Computed values

formula & case & theory & remark & result \\
\hline
amorphous GaZnO_x (Ga/Zn = 5/1) & Zn atom (bonded to 5 O; 2.58 Å from the defect) at interstitial H (charge -1; as a hydroxyl; nearest metals Ga at 2.5 Å, Ga at 2.5 Å, Ga at 2.5 Å, Zn at 2.6 Å and Ga at 3.2 Å) & LAK on r2SCAN geometries & such values missed their lab check; a learned potential made the glass; metals trap two of the electrons & quadrupole coupling C_Q of ⁶⁷Zn -18.6 MHz \\
amorphous InZnO_x (In/Zn = 1/2) & Zn atom (bonded to 4 O at 1.96 to 2.04 Å), quenched sample no. 6, free of defects & HSE06 on r2SCAN geometries & such values missed their lab check; a learned potential made the glass & quadrupole coupling C_Q of ⁶⁷Zn -6.6 MHz \\
amorphous In-Ga-Zn oxide (In:Ga:Zn = 2:3:1) & Zn atom (bonded to 4 O; 3.46 Å from the defect) at an O vacancy (charge +2; the missing O was bonded to 1 In and 2 Ga; nearest metals Ga at 2.4 Å, In at 2.5 Å, Ga at 3.4 Å, In at 3.4 Å and Ga at 3.4 Å) & HSE06 on r2SCAN geometries & such values missed their lab check; a learned potential made the glass; includes a lasting rearrangement of the glass & quadrupole coupling C_Q of ⁶⁷Zn -27.7 MHz \\
amorphous GaZnO_x (Ga/Zn = 1/1) & Zn atom (bonded to 4 O at 1.92 to 2.05 Å), quenched sample no. 6, free of defects & DFT-r2SCAN & such values missed their lab check; a learned potential made the glass & quadrupole coupling C_Q of ⁶⁷Zn 13.8 MHz; field-gradient asymmetry η 0.35 \\
a-InGaZnO (In:Ga:Zn = 5:1:3) & Zn atom (bonded to 4 O; 2.71 Å from the defect) at an O vacancy with one H 3.0 Å away (charge -1; as H on metal; the missing O was bonded to 1 Ga and 2 Zn; the metals nearest to the vacant site are Ga at 1.6 Å, Zn at 1.7 Å, Zn at 2.0 Å, Zn at 3.0 Å and Zn at 3.2 Å) & HSE06 on r2SCAN geometries & such values missed their lab check; a learned potential made the glass; it may ionize in a larger cell; metals trap two of the electrons, and in HSE06 such forms are almost never as stable as charge +1 & quadrupole coupling C_Q of ⁶⁷Zn 25.0 MHz \\
amorphous InZnO_x (In/Zn = 2/1) & Zn atom (neighbours O at 1.83, 1.84 and 1.93 Å; nearest metal Zn at 3.13 Å; 2.41 Å from the defect) at an O vacancy (charge +2; the missing O was bonded to 1 In and 3 Zn; nearest metals Zn at 1.9 Å, Zn at 2.3 Å, Zn at 2.4 Å, In at 2.5 Å and In at 3.3 Å) & LAK on r2SCAN geometries & such values missed their lab check; a learned potential made the glass & quadrupole coupling C_Q of ⁶⁷Zn 60.8 MHz; field-gradient asymmetry η 0.36 \\
amorphous In-Ga-Zn oxide (In:Ga:Zn = 1:3:6) & Zn atom (bonded to 3 O and 1 H; to 4 O without the defect; 1.72 Å from the defect) at interstitial H (charge -1; as H on metal; nearest metals Zn at 1.6 Å, Zn at 1.7 Å, Zn at 2.8 Å, Zn at 2.8 Å and Ga at 2.9 Å) & LAK on r2SCAN geometries & such values missed their lab check; a learned potential made the glass; usually not the lowest form at this charge; includes a lasting rearrangement of the glass; the sign means little, as η is near 1 & quadrupole coupling C_Q of ⁶⁷Zn -14.7 MHz \\
amorphous In-Ga-Zn oxide (In:Ga:Zn = 2:1:1) & Zn atom (bonded to 4 O; 2.26 Å from the defect) at interstitial H (charge -1; as a hydroxyl; nearest metals Ga at 2.2 Å, Zn at 2.3 Å, In at 2.4 Å, In at 3.0 Å and In at 3.0 Å) & LAK on r2SCAN geometries & such values missed their lab check; a learned potential made the glass; it may ionize in a larger cell; metals trap two of the electrons, and in HSE06 such forms are almost never as stable as charge +1 & quadrupole coupling C_Q of ⁶⁷Zn 17.4 MHz \\
amorphous GaZnO_x (Ga/Zn = 1/5) & Zn atom (bonded to 4 O; 2.63 Å from the defect) at an O vacancy with one H 2.3 Å away (charge -1; as H on metal; the missing O was bonded to 1 Ga and 3 Zn; the metals nearest to the vacant site are Zn at 1.3 Å, Ga at 1.5 Å, Zn at 2.0 Å, Zn at 2.4 Å and Zn at 3.5 Å) & LAK on r2SCAN geometries & such values missed their lab check; a learned potential made the glass; metals trap two of the electrons, and in HSE06 such forms are almost never as stable as charge +1; the sign means little, as η is near 1 & quadrupole coupling C_Q of ⁶⁷Zn -17.3 MHz \\
amorphous InZnO_x (In/Zn = 5/1) & Zn atom (bonded to 4 O; 3.00 Å from the defect) at an O vacancy holding two H (charge 0; as two H on metals; the missing O was bonded to 3 In; nearest metals In at 2.0 Å, In at 2.1 Å, In at 2.2 Å, In at 3.3 Å and Zn at 3.3 Å) & HSE06 on r2SCAN geometries & such values missed their lab check; a learned potential made the glass & quadrupole coupling C_Q of ⁶⁷Zn -13.1 MHz \\
a-InGaZnO (In:Ga:Zn = 5:1:6) & Zn atom (neighbours O at 1.88, 1.90 and 2.13 Å; H at 1.63 Å; nearest metal Zn at 2.78 Å; 1.63 Å from the defect) at an O vacancy holding one H (charge -1; as H on metal; the missing O was bonded to 1 In and 2 Zn; nearest metals Zn at 1.9 Å, Zn at 2.0 Å, In at 2.4 Å, In at 2.7 Å and Zn at 2.8 Å) & DFT-r2SCAN & such values missed their lab check; a learned potential made the glass; metals trap two of the electrons, and in HSE06 such forms are almost never as stable as charge +1 & quadrupole coupling C_Q of ⁶⁷Zn 28.7 MHz; field-gradient asymmetry η 0.70 \\
amorphous InZnO_x (In/Zn = 1/1) & Zn atom (bonded to 4 O at 1.88 to 2.18 Å), quenched sample no. 6, free of defects & DFT-r2SCAN & such values missed their lab check; a learned potential made the glass & quadrupole coupling C_Q of ⁶⁷Zn 34.5 MHz; field-gradient asymmetry η 0.42 \\
amorphous In-Zn oxide (In:Zn = 1:5) & Zn atom (bonded to 4 O; 3.63 Å from the defect) at interstitial H (charge -1; as H on metal; nearest metals Zn at 1.6 Å, Zn at 1.7 Å, Zn at 2.4 Å, Zn at 2.5 Å and In at 3.1 Å) & DFT-r2SCAN & such values missed their lab check; a learned potential made the glass; usually not the lowest form at this charge & quadrupole coupling C_Q of ⁶⁷Zn -16.8 MHz; field-gradient asymmetry η 0.80 \\
amorphous In-Ga-Zn oxide (In:Ga:Zn = 1:4:1) & Zn atom (bonded to 4 O; to 5 O without the defect; 3.63 Å from the defect) at an O vacancy holding two H (charge +2; as one H on metal and a hydroxyl; the missing O was bonded to 3 Ga; nearest metals Ga at 1.5 Å, Zn at 2.9 Å, Ga at 3.0 Å, Ga at 3.0 Å and Ga at 3.0 Å) & HSE06 on r2SCAN geometries & such values missed their lab check; a learned potential made the glass; includes a lasting rearrangement of the glass & quadrupole coupling C_Q of ⁶⁷Zn -20.5 MHz \\
a-InGaZnO (In:Ga:Zn = 1:1:4) & Zn atom (bonded to 4 O; to 5 O without the defect; 2.45 Å from the defect) at an O vacancy with one H 4.2 Å away (charge -1; as H on metal; the missing O was bonded to 1 In and 3 Zn; the metals nearest to the vacant site are Ga at 1.5 Å, In at 1.8 Å, Zn at 2.5 Å, Zn at 2.6 Å and Zn at 3.3 Å) & DFT-r2SCAN & such values missed their lab check; a learned potential made the glass; metals trap two of the electrons, and in HSE06 such forms are almost never as stable as charge +1 & quadrupole coupling C_Q of ⁶⁷Zn 29.1 MHz; field-gradient asymmetry η 0.07 \\
amorphous GaZnO_x (Ga/Zn = 2/1) & Zn atom (bonded to 4 O; 3.91 Å from the defect) at interstitial H (charge -1; as H on metal; nearest metals Ga at 1.6 Å, Ga at 2.0 Å, Ga at 2.5 Å, Ga at 3.1 Å and Zn at 3.4 Å) & HSE06 on r2SCAN geometries & such values missed their lab check; a learned potential made the glass; usually not the lowest form at this charge & quadrupole coupling C_Q of ⁶⁷Zn 18.7 MHz \\
amorphous Ga-Zn oxide (Ga:Zn = 1:2) & Zn atom (bonded to 4 O; 3.17 Å from the defect) at an O vacancy holding two H (charge 0; as two H on metals; the missing O was bonded to 2 Ga and 1 Zn; nearest metals Zn at 1.7 Å, Ga at 2.3 Å, Ga at 2.3 Å, Zn at 3.4 Å and Ga at 3.4 Å) & HSE06 on r2SCAN geometries & such values missed their lab check; a learned potential made the glass & quadrupole coupling C_Q of ⁶⁷Zn -17.5 MHz \\
a-InGaZnO (In:Ga:Zn = 3:2:1) & Zn atom (bonded to 4 O; to 5 O without the defect; 2.12 Å from the defect) at an O vacancy holding one H (charge +1; as H on metal; the missing O was bonded to 2 In, 1 Ga and 1 Zn; nearest metals Ga at 1.8 Å, Zn at 2.1 Å, In at 2.2 Å, In at 2.5 Å and In at 3.4 Å) & HSE06 on r2SCAN geometries & such values missed their lab check; a learned potential made the glass & quadrupole coupling C_Q of ⁶⁷Zn 18.2 MHz \\
a-InGaZnO (In:Ga:Zn = 2:1:2) & Zn atom (bonded to 4 O; 2.36 Å from the defect) at interstitial H (charge -1; as a hydroxyl; nearest metals Zn at 2.4 Å, In at 2.5 Å, Zn at 2.6 Å, Zn at 3.0 Å and In at 3.0 Å) & LAK on r2SCAN geometries & such values missed their lab check; a learned potential made the glass; it may ionize in a larger cell; metals trap two of the electrons, and in HSE06 such forms are almost never as stable as charge +1; includes a lasting rearrangement of the glass; the sign means little, as η is near 1 & quadrupole coupling C_Q of ⁶⁷Zn -11.7 MHz \\
amorphous In-Ga-Zn oxide (In:Ga:Zn = 1:1:2) & Zn atom (bonded to 4 O; 3.77 Å from the defect) at an O vacancy (charge +2; the missing O was bonded to 2 In, 1 Ga and 1 Zn; nearest metals In at 2.3 Å, Zn at 2.5 Å, Ga at 2.8 Å, In at 2.8 Å and Ga at 3.0 Å) & HSE06 on r2SCAN geometries & such values missed their lab check; a learned potential made the glass & quadrupole coupling C_Q of ⁶⁷Zn -27.6 MHz \\
low-density non-crystalline InGaZnO$_{4}$ (mass density 5.53 g/cm³) & Zn atom (bonded to 4 O; to 5 O without the defect; 3.29 Å from the defect) at interstitial H (charge +1; as a hydroxyl; nearest metals Ga at 2.3 Å, Zn at 2.3 Å, Zn at 2.7 Å, Ga at 2.8 Å and In at 3.0 Å) & HSE06 on r2SCAN geometries & such values missed their lab check; a learned potential made the glass & quadrupole coupling C_Q of ⁶⁷Zn 24.2 MHz \\
a-InGaZnO (In:Ga:Zn = 2:1:3) & Zn atom (bonded to 4 O; 2.81 Å from the defect) at an O vacancy (charge +2; the missing O was bonded to 3 In and 1 Zn; nearest metals In at 2.1 Å, In at 2.4 Å, In at 2.7 Å, Zn at 2.8 Å and Zn at 3.4 Å) & LAK on r2SCAN geometries & such values missed their lab check; a learned potential made the glass; includes a lasting rearrangement of the glass & quadrupole coupling C_Q of ⁶⁷Zn 20.3 MHz \\
amorphous In-Ga-Zn oxide (In:Ga:Zn = 10:1:1) & Zn atom (bonded to 5 O; to 4 O without the defect; 2.74 Å from the defect) at interstitial H (charge -1; as a hydroxyl; nearest metals Ga at 2.7 Å, Zn at 2.7 Å, In at 2.8 Å, In at 3.0 Å and In at 3.2 Å) & LAK on r2SCAN geometries & such values missed their lab check; a learned potential made the glass; it may ionize in a larger cell; metals trap two of the electrons, and in HSE06 such forms are almost never as stable as charge +1; includes a lasting rearrangement of the glass & quadrupole coupling C_Q of ⁶⁷Zn -30.6 MHz \\
amorphous InZnO_x (In/Zn = 1/3) & Zn atom (bonded to 4 O; to 5 O without the defect; 2.65 Å from the defect) at an O vacancy with one H 3.9 Å away (charge -1; as H on metal; the missing O was bonded to 1 In and 3 Zn; the metals nearest to the vacant site are Zn at 1.5 Å, Zn at 1.7 Å, Zn at 1.8 Å, Zn at 2.6 Å and Zn at 2.9 Å) & LAK on r2SCAN geometries & such values missed their lab check; a learned potential made the glass; metals trap two of the electrons, and in HSE06 such forms are almost never as stable as charge +1 & quadrupole coupling C_Q of ⁶⁷Zn 19.9 MHz \\